Q: What does LDA give for SnGe2N4 (Imma)?
A: The hole effective mass mh* harmonically averaged over directions is 0.743 m0.

Q: What does optB88-vdW give for In2Al3BN6 (P3m1) (remark: doubtful: the gap is so narrow that the bands may be inverted)?
A: The hole effective mass mh* harmonically averaged over directions is 0.553 m0.

Task: estimate the SCAN result for Pb4Nb2O9 (P-3m1) (pressure: 8 GPa).
Answer: hole effective mass mh* harmonically averaged over directions 1.635 m0

Task: estimate the PW91 result for Sr2CP2Cl2 (C2/m) (-3% biaxial strain in the (001) plane).
Answer: hole effective mass mh* harmonically averaged over directions 0.920 m0, E_strained − E_unstrained 5.489 meV atom⁻¹ and ⟨σ∥⟩ (tension positive) -0.999 GPa

Task: estimate the GFN1-xTB (tight binding) result for ordered W0.5Mo0.5S1.25Se0.75 (Cm).
Answer: hole effective mass mh* harmonically averaged over directions 1.011 m0

Q: What does LDA give for InNbO4 (Cmmm) (ε_biax = -1% in the (001) plane)?
A: The hole effective mass mh* harmonically averaged over directions is 1.909 m0, the E_strained − E_unstrained is 2.546 meV atom⁻¹ and the ⟨σ∥⟩ (tension positive) is -3.358 GPa.

Task: estimate the r²SCAN result for SiO2 (P6_222) (remark: doubtful).
Answer: hole effective mass mh* harmonically averaged over directions 2.960 m0

Q: What does r²SCAN give for ordered Ge0.3Si0.7 (Cm)?
A: The hole effective mass mh* harmonically averaged over directions is 0.179 m0.

Q: What does LDA give for ordered ZnSn0.5Ge0.5N2 (Pc)?
A: The hole effective mass mh* harmonically averaged over directions is 0.350 m0.

Task: estimate the GGA-PBEsol result for K2NaGaAs2 (Ibam) (ε_biax = -3% in the (001) plane) (remark: doubtful).
Answer: hole effective mass mh* harmonically averaged over directions 0.375 m0

Q: What does r²SCAN give for Au3NbSe4 (P-43m)?
A: The hole effective mass mh* harmonically averaged over directions is 0.431 m0, the VRH shear modulus G is 17.28 GPa, the E_VRH is 44.28 GPa, the single-crystal elastic constant C11 is 66.91 GPa and the single-crystal elastic constant C12 is 17.19 GPa.

Task: estimate the rev-vdW-DF2 result for h-BN (-3% strain along [11-20], no Poisson relaxation) (remark: doubtful).
Answer: hole effective mass mh* harmonically averaged over directions 0.935 m0

Task: estimate the GGA-PBEsol result for Ba2HgAl2O6 (R-3m) (remark: doubtful).
Answer: hole effective mass mh* harmonically averaged over directions 1.297 m0

Task: estimate the GGA-PBEsol result for ordered SrHf0.5Ti0.5O3 (P4/mmm) (pressure: 12 GPa) (remark: doubtful).
Answer: hole effective mass mh* harmonically averaged over directions 1.186 m0

Q: What does LDA give for GaAl2P3 (P3m1) (-0.5% biaxial strain in the (11-20) plane)?
A: The hole effective mass mh* harmonically averaged over directions is 0.275 m0.

Task: estimate the SCAN result for Al2CS (P3m1) (ε_biax = -0.8% in the (11-20) plane).
Answer: hole effective mass mh* harmonically averaged over directions 0.541 m0

Q: What does mBJ give for BiSbO4 (Cmmm) (on the lattice of BiVO4)?
A: The hole effective mass mh* harmonically averaged over directions is 0.790 m0.

Task: estimate the PBE+D3(BJ) result for LiBiCl4 (C2/m) (remark: doubtful).
Answer: hole effective mass mh* harmonically averaged over directions 1.571 m0

Q: What does GGA-PBEsol give for ordered In0.5GaAl0.5S3 (Cm) (remark: doubtful)?
A: The hole effective mass mh* harmonically averaged over directions is 0.978 m0.

Task: estimate the PBE+D3 result for Ge3N4 (P31c) (remark: doubtful).
Answer: hole effective mass mh* harmonically averaged over directions 1.367 m0

Task: estimate the PBE+D3(BJ) result for CsCNS (Pnma) (ε_biax = -0.5% in the (001) plane).
Answer: hole effective mass mh* harmonically averaged over directions 4.021 m0

Q: What does PBE+D3(BJ) give for ordered W0.75Mo0.25SeTe (Pmm2) (-3% strain along [001], no Poisson relaxation) (remark: doubtful)?
A: The hole effective mass mh* harmonically averaged over directions is 0.572 m0.

Q: What does GGA-PBE give for ScInAlN3 (P3m1)?
A: The hole effective mass mh* harmonically averaged over directions is 0.693 m0, the VRH shear modulus G is 115.1 GPa, the E_VRH is 289.0 GPa, the single-crystal elastic constant C11 is 376.1 GPa and the single-crystal elastic constant C12 is 128.1 GPa.

Q: What does GGA-PBE give for a freestanding sheet of W2MoS6 (remark: doubtful)?
A: The hole effective mass mh* harmonically averaged over directions is 2.374 m0.